crystal  space group  case  functional  remark  result
FrTl₂In  #11  neutral Tlᵢ, calculated in a cell of 32 atoms  DFT-PBEsol  -  density of states within about 0.4 eV of the Fermi energy 0.480 states/eV per atom
Ba2Sr7  P-3m1  neutral Ba vacancy, 36-atom cell  DFT-r2SCAN  -  density of states within about 0.4 eV of the Fermi energy 1.446 states/eV per atom
Y₆RuO₁₂  #148  neutral Va_O (next to 1 Ru), calculated in a cell of 38 atoms  DFT-PBEsol  -  density of states within about 0.4 eV of the Fermi energy 0.062 states/eV per atom; spin polarization near EF 7.97 %; total magnetic moment per cell 6 μ_B; largest on-site spin moment 1.707 μ_B
Zr₃Pd₂In  #123  Cd_In, 1/4 substitution  DFT-r2SCAN  -  density of states within about 0.4 eV of the Fermi energy 0.887 states/eV per atom
Sr₄Pt₂Cd₆Al₇Ga  #121  -  DFT-HSE06  doubtful  density of states within about 0.4 eV of the Fermi energy 0.359 states/eV per atom
Co₃N  #182  -  DFT (LDA)  -  density of states within about 0.4 eV of the Fermi energy 1.312 states/eV per atom; spin polarization near EF -33.73 %; largest on-site spin moment 0.722 μ_B
La2Pd2Pt4Ga  C2  -  DFT-r2SCAN  -  density of states within about 0.4 eV of the Fermi energy 0.341 states/eV per atom; La₂Pt₆Ga–La₂Pd₆Ga mixing energy (C2/m endmembers as reference) -16.18 meV per atom
Ta₅Si₃  #69  Cr_Si (9-fold site), 1/12 substitution  DFT-r2SCAN  -  density of states within about 0.4 eV of the Fermi energy 0.400 states/eV per atom